crystal; space group; system; method; result; expt.
TiZrN2; P4/mmm; under 8 GPa pressure; PET-MAD-S 1.6 (machine-learned potential); wavenumber of the lowest-lying optical phonon at the Brillouin zone centre (negative if imaginary) 202.4 1/cm; -
beta-tridymite SiO2; P63/mmc; -; PBE+D3; calculated energy gap 5.42 eV; SiO2 (α-quartz, P3121): band gap = 8.9 eV